First-principles data

CrInMgS4 in Imma, No. 74 | DFT-r2SCAN | energy separation to the next valence band of the same spin: 0.04 eV
Gd3OSF5 in Pm, No. 6 | DFT-r2SCAN | energy separation to the next valence band of the same spin: 0.01 eV
CoCeTlF6 in P-31c, No. 163 | r2SCAN+U | energy separation to the next valence band of the same spin: 0.00 eV | separation of the valence-band edges of the two spin channels: 1.84 eV
Ag3LiRb4F12 in Im-3m, No. 229 | DFT-r2SCAN | energy separation to the next valence band of the same spin: 0.45 eV
Zr3TeBr7 in P3m1, No. 156 | r2SCAN+rVV10 | energy separation to the next valence band of the same spin: 0.00 eV
Co2AgRb3Cl8 in P-3m1, No. 164 | r2SCAN+U+rVV10 | energy separation to the next valence band of the same spin: 0.15 eV
NiIrO4 in P2/c | r2SCAN+U | energy separation to the next valence band of the same spin: 0.00 eV
TiCr2In2S6 in C2/m, No. 12 | DFT-r2SCAN | energy separation to the next valence band of the same spin: 0.66 eV
AlCoTeO6 in C2/c, No. 15 | r2SCAN+U | energy separation to the next valence band of the same spin: 0.05 eV
NpYLiS4 in Imma, No. 74 | r2SCAN+rVV10 | energy separation to the next valence band of the same spin: 0.02 eV
Pu3PaK3Se8 in R-3m, No. 166 | r2SCAN+rVV10 | energy separation to the next valence band of the same spin: 0.61 eV | separation of the valence-band edges of the two spin channels: 1.90 eV
Co2AgCs3Cl8 in P-3m1, No. 164 | r2SCAN+U+rVV10 | energy separation to the next valence band of the same spin: 0.12 eV
Ni2Na2B12O21 in C2/c, No. 15 | r2SCAN+U | energy separation to the next valence band of the same spin: 0.03 eV
CuLa4O7 in C2/m, No. 12 | DFT-r2SCAN | energy separation to the next valence band of the same spin: 0.83 eV
AuS2O6F2 in P-1, No. 2 | r2SCAN+rVV10 | energy separation to the next valence band of the same spin: 0.78 eV
MoAlF6 in Fm-3m, No. 225 | r2SCAN+U | energy separation to the next valence band of the same spin: 0.11 eV
Mg3CoO4 in Cmmm | r2SCAN+U | energy separation to the next valence band of the same spin: 0.00 eV
AgMnSe2O8 in C2/m, No. 12 | DFT-r2SCAN | energy separation to the next valence band of the same spin: 0.22 eV
TiCrF6 in I4/mmm, No. 139 | r2SCAN+U | energy separation to the next valence band of the same spin: 1.20 eV
CuLiRb2Cl6 in Fm-3m, No. 225 | DFT-r2SCAN | energy separation to the next valence band of the same spin: 0.00 eV
LiCmMo2O8 in I-4, No. 82 | DFT-r2SCAN | energy separation to the next valence band of the same spin: 0.16 eV
manganoquadratite (MnAgAsS3) | DFT-r2SCAN | energy separation to the next valence band of the same spin: 0.00 eV
alpha-MnSe in Fm-3m | DFT-r2SCAN | energy separation to the next valence band of the same spin: 0.00 eV
NaAgPuSe3 in Cmcm | r2SCAN+rVV10 | energy separation to the next valence band of the same spin: 0.17 eV